Simulation summary

Q: What does rev-vdW-DF2 give for CHCHCHCHCH adsorbed on Ru(10-11)?
A: The minimum adsorbate–surface C–Ru distance is 2.06 angstrom, the minimum adsorbate–surface H–Ru distance is 1.88 angstrom, the longest carbon-carbon bond length in the adsorbate is 1.46 angstrom and the r(C–H) within the adsorbate is 1.19 angstrom.